Computed values

With r2SCAN meta-GGA, we obtain for ScHfZr₄Ge₄ (space group P4/m) a quadrupole coupling size (Hf) of 26.1 MHz, a highest NQR line (Hf) of 5.59 MHz, a field gradient Vzz (Zr) of 2.15 ×10²¹ V/m², a field gradient's asymmetry (Zr) of 0.51, a quadrupole coupling size (Zr) of 9.16 MHz and a highest NQR line (Zr) of 2.63 MHz.
With r2SCAN meta-GGA, we obtain for rhombohedral CdSnO₃ a quadrupole coupling size (O) of 3.57 MHz and a highest NQR line (O) of 1.02 MHz.